Simulation summary

[DFT-r2SCAN] Be2Cu2GeO5 [R-3m]: formation energy per atom = -1.52 eV per atom
[HSE06+D3] MnRuO7S [P-1]: formation energy per atom = -1.29 eV per atom
[r2SCAN+rVV10] CuGa2RhS5 [Cm]: formation energy per atom = -0.71 eV per atom
[r2SCAN+rVV10] Sc2MnAlBi [P21]: formation energy per atom = -0.51 eV per atom
[DFT-r2SCAN] AgSr2F7 [P-1]: formation energy per atom = -2.99 eV per atom
[DFT-r2SCAN] UAgSmO5 [P-1]: formation energy per atom = -2.88 eV per atom
[r2SCAN+rVV10] CdZnSn2Sb4 [Pc]: formation energy per atom = -0.06 eV per atom
[DFT-r2SCAN] RhMo2B2 [Immm]: formation energy per atom = -0.43 eV per atom
[DFT-r2SCAN] Ti3N [P-31c]: formation energy per atom = -1.06 eV per atom
[r2SCAN+U+rVV10] monoclinic ZnSiO3 pyroxene, NSP calculation: formation energy per atom = -2.54 eV per atom [expt.: ZnSiO3 (monoclinic, C2/c): formation enthalpy = -1262 kJ/mol (298 K)]
[DFT-r2SCAN] RuCo [Pmma]: formation energy per atom = 0.18 eV per atom
[DFT-r2SCAN] L10 Ni2FeGa [I4/mmm]: formation energy per atom = -0.24 eV per atom